Simulation summary

When ZrTaCo₂Ni₂ (Imm2, no. 44) is calculated with EAM (force field), the volume is 13.2 A^3/atom.